An O atom (bonded to 2 Ga and 1 Zn; 3.61 Å from the defect) at an O vacancy (charge +2; the missing O was bonded to 2 Ga and 1 Zn; nearest metals Ga at 1.6 Å, Ga at 2.0 Å, Zn at 2.0 Å, Zn at 3.0 Å and Zn at 3.4 Å) in amorphous Ga-Zn-O with Ga:Zn = 1:1 was studied in r2SCAN (remark: such values missed their lab check; a learned potential made the glass; includes a lasting rearrangement of the glass), where its quadrupole coupling C_Q of ¹⁷O equals 5.57 MHz and its field-gradient asymmetry η equals 0.60.
Within harmonic transition-state theory on rev-vdW-DF2, the reaction Ir(EtCp)(chd)* + O* → Ir(cyclo[CH2CHCHCHCHCH])(EtCp)* + OH* on Ir(100) (chd: 1,3-cyclohexadiene) (remark: this method missed its lab check on barriers; an adsorbate's ring lies on the surface, and has nearly left its metal; a lower path, on which other bonds change too, may exist) is found to have a log10 of the backward rate constant in s⁻¹ (300 °C, per site at unit coverages) of -31.3.
Within DD-RSH-CAM, substitutional W on the Ge site in ordered GeSe0.75S0.25 [P-1, #2] (ordered alloy, Wyckoff 2i, site coordination 1 S + 2 Se, d_avg = 2.53 Å) (remark: spin-orbit coupling matters here, and is left out; less sure for a partly filled d or f shell) is found to have a transition level above valence band (+1/0) of 0.74 eV, a transition level below conduction band (+1/0) of 0.68 eV, a transition level above valence band (0/-1) of 0.99 eV and a transition level below conduction band (0/-1) of 0.42 eV.
gaseous Ru(CO)2(PF3) (name: dicarbonyl(trifluorophosphine)ruthenium) was studied in binary-encounter-Bethe (BEB) theory on G0W0 levels//ωB97X-D3(BJ) (remark: not checked against measurements), where its total electron-impact ionization cross section at 8 eV equals 0.0205 Å², its total electron-impact ionization cross section at 10 eV equals 0.634 Å², its total electron-impact ionization cross section at 12 eV equals 1.58 Å², its total electron-impact ionization cross section at 15 eV equals 2.91 Å², its total electron-impact ionization cross section at 20 eV equals 5.95 Å² and its total electron-impact ionization cross section at 30 eV equals 11.4 Å².